Computed values

Hf2CuAl5 (P4/mmm, No. 123) by r2SCAN meta-GGA => average volume per atom 16.2 Å³/atom
InAlF4 (C2/c, No. 15) by DD-r2SCANH with spin-orbit coupling => smallest vertical gap relative to the band gap E_g, both from DD-r2SCANH 0.52 eV
BeO (Pbam, No. 55), (100) face by r2SCAN+rVV10 => IP 7.41 eV
KVO2(OH)2 (Fdd2) by B3LYP => total magnetic moment per atom 0.00 μ_B/atom
TiNb6S8 (P2/m, No. 10) by r2SCAN meta-GGA => maximum local moment m_max 1.07 μ_B, magnetization 0.00 T, Fermi-level spin polarization magnitude 0.0 %, energy by which FM order is favored over the best competing order -30 meV per magnetic atom
cubic Laves phase SrIr2, (111) face, alternative termination by DFT (PBE) => surface energy 1.23 J m-2
β-SO3 (P21/c, No. 14) by r2SCAN meta-GGA => enthalpy of formation -1.12 eV per atom; vs experiment: formation enthalpy -454.5 kJ/mol (β, 298 K)
HfSnO4 (P21212, No. 18) by r2SCAN meta-GGA => density ρ 8.29 g/cc, crystal binding energy relative to isolated atoms 6.30 eV per atom
Eu2Pd4As3 (I-4m2, No. 119) by r2SCAN meta-GGA => density ρ 8.70 g/cc, formation energy with respect to competing phases 0 meV/atom, crystal binding energy relative to isolated atoms 4.20 eV per atom, electronic DOS g(E_F) 0.66 per eV per atom
scheelite-type YVO4 (I41/a, No. 88) by r2SCAN meta-GGA => total magnetic moment per atom 0.00 μ_B/atom
CsPt2Si2 (I4/mmm, No. 139) by DFT (PBE) => density ρ 7.50 g/cc, formation energy with respect to competing phases 81 meV/atom, crystal binding energy relative to isolated atoms 4.67 eV per atom, electronic DOS g(E_F) 0.49 per eV per atom
Ba3Ta2O8 (R-3m, No. 166) by DD-r2SCANH with spin-orbit coupling => calculated bandgap 7.51 eV
ZnTe, doped with 10^18.8 cm⁻³ P and 10^17.5 cm⁻³ S, grown at 900 °C with anion share 0.1 by VASP (PBEsol with hybrid band edges) (remark: in holes, at the solubility limit) => log₁₀(doping limit/cm⁻³) 19.24
Ba4GeAs4 (P-43n, No. 218) by r2SCAN+rVV10 => enthalpy of formation -1.21 eV per atom
NiAs-type PtSn, (11-20) face by DFT (PBE) => surface energy 0.99 J m-2
YBiCl6 (R-3, No. 148) by r2SCAN+rVV10 => enthalpy of formation -1.94 eV per atom